{"formula": "Sc3Hf4Zr4", "sg": "#2", "case": "point defect V(Hf) (q = 0) (next to 2 Hf, 5 Sc and 5 Zr), 44-atom cell", "xc": "r2SCAN", "electronic DOS in a window of about ±0.4 eV centered on the Fermi energy [states/eV per atom]": 1.316}
{"formula": "TiTaC", "sg": "#160", "case": "point defect Zr(Ta) (site 1 of 2), 1 in 8", "xc": "r2SCAN", "electronic DOS in a window of about ±0.4 eV centered on the Fermi energy [states/eV per atom]": 0.591}
{"formula": "Ta2WMoSe8", "sg": "#187", "case": "point defect Mo(Se) (q = 0) (site 2 of 4), 36-atom cell", "xc": "r2SCAN+rVV10", "electronic DOS in a window of about ±0.4 eV centered on the Fermi energy [states/eV per atom]": 0.437}
{"formula": "Pt4Pd4Bi", "sg": "#139", "case": "point defect H(i) (q = 0), 27-atom cell", "xc": "PBEsol", "electronic DOS in a window of about ±0.4 eV centered on the Fermi energy [states/eV per atom]": 0.936}